DFT results

Crystal	Space group	System	Functional	Remark	Theoretical bandgap [eV]
RbPbIrH6	P3m1	on the lattice of KPbIrH6	PBEsol	-	1.91
monoclinic AgHg2InTe3Se	No. 8	-	LDA	-	0.00
K2NaLiSSe	Pmm2	+1% biaxial strain in the (100) plane, other dimensions held	HSE12s	-	3.43
rhombohedral Sc2Au2C	No. 166	-	r2SCAN	-	0.00
tetragonal BaCu2O2	No. 141	sheared by +2.25% between the [001] and [100] axes	HSE06	-	2.57
ScInAl2N4	R-3m	at 10 GPa	PBEsol	-	1.43
monoclinic Ba2Ag5BiSe3S3	No. 8	-	DD-RSH-CAM	-	2.08
GaB2P3	P3m1	at 16 GPa	B3PW91	doubtful: the step to a band edge, which was taken from another method's bands, may not hold here	0.72
orthorhombic ordered GeSe0.5Te0.5	No. 25	-	optPBE-vdW	-	0.18
monoclinic Be2ZnSe3	No. 9	+2.4% (001) biaxial strain	r2SCAN	-	3.00
trigonal ordered Sn0.25Ge0.75	No. 156	-2% axial strain in the [11-20] direction	LDA	-	0.00
orthorhombic BeCd2S3	No. 36	-	HSE06	-	3.12